Crystal & Space group & System & experiment & Method & Theoretical band gap [eV] \\
\hline
MgPb$_3$Se$_2$Te$_2$ & Cmm2, orthorhombic & - & - & GW (G₀W₀@HSE06) & 1.3 \\
1T-PtSe$_2$ & P$\bar{3}$m1, trigonal & sheared by +3.6% between the [1$\bar{1}$00] and [11$\bar{2}$0] axes & PtSe2 (1T, P-3m1): band gap = 0.62 eV (film, bilayer, scanning tunneling spectroscopy) & r²SCAN+D3(BJ) & 0.0 \\